Computed values

1. barium iridium oxide (BaIrO3) in No. 186: PBEsol (remark: doubtful: two programs disagree under PBEsol) extinction coefficient at 193 nm 1.058
2. magnesium hafnium titanium oxide (MgHfTiO5) in No. 36: PBEsol (remark: doubtful: two programs disagree under PBEsol) extinction coefficient at 193 nm 1.109
3. Be8 O3 Se5 in No. 8: PBEsol extinction coefficient at 193 nm 1.883, mean long-wavelength refractive index 2.439
4. Ni-Ag-Au-In compound Ni3Ag5Au4In4 in No. 215: PBEsol (remark: doubtful) extinction coefficient at 193 nm 1.566
5. strontium tantalum niobium oxide (Sr3TaNbO8) in No. 160: r2SCAN (remark: doubtful: two programs disagree under PBEsol) extinction coefficient at 193 nm 0.705
6. O6 S2 Se1 Yb6 in No. 162: PBEsol extinction coefficient at 193 nm 1.366, mean long-wavelength refractive index 2.309, signed birefringence (nε − nω) -0.021
7. Be8 O7 Se1 in No. 156: PBEsol extinction coefficient at 193 nm 0.588, mean long-wavelength refractive index 1.940, signed birefringence (nε − nω) 0.054
8. Ge1 S2 in No. 137, platinum at the germanium position, 1 in 8: MVS (remark: doubtful) extinction coefficient at 193 nm 2.199
9. As1 Na3 S4 in No. 31: PBEsol (remark: doubtful: two programs disagree under PBEsol) extinction coefficient at 193 nm 1.914
10. pyrochlore Lu2Ti2O7: r2SCAN (remark: doubtful: two programs disagree under PBEsol) extinction coefficient at 193 nm 0.709
11. Al2 Rb2 S1 Se3 in No. 1: PBEsol extinction coefficient at 193 nm 1.737, mean long-wavelength refractive index 1.993
12. strontium tungsten fluoride (SrWF6) in No. 5: PBEsol (remark: doubtful) extinction coefficient at 193 nm 1.054